With r2SCAN solubility by mass action in a pair-diffusion simulation, we obtain for 20 nm of Si with 1×10²¹ cm⁻³ P on 1×10¹⁸ cm⁻³ B, after 0.003 s at 1250 °C an electrically active impurity concentration at the surface of 33.8 10¹⁹ cm⁻³.

With DFT (r2SCAN), we obtain for orthorhombic Ca$_2$(PO$_4$)Br [Pbcm] a volume per atom of 14.8 Å3/atom.

With DFT (r2SCAN), we obtain for Ge6XeO12 [I-43m] a ρ of 3.51 g/cm³, an energy above the lowest-energy combination of other phases of 85 meV per atom and a cohesive energy E$_c$ of 4.66 eV/atom.

Calculations on hexagonal NaW$_4$P$_5$ [P6$_3$/mmc] with DFT (PBE) yield a net spin moment of 0.00 Bohr magnetons per atom.

With DFT (PBE), we obtain for tetragonal SrPd$_2$P$_2$ [I4/mmm] an E$_{form}$ of -0.84 eV/atom.

Calculations on rhombohedral ThZnPN [R$\bar{3}$m] with r2SCAN+rVV10 yield a volume per atom of 18.0 Å3/atom.

Calculations on orthorhombic lutetium oxyfluoride [Fddd] with DFT (r2SCAN) yield an E$_{form}$ of -4.10 eV/atom.

Calculations on C in Al24Ga22In2N48 at +2% strain with HSE (32% exact exchange) yield an E − E(unstrained binaries) of 36 meV per cation.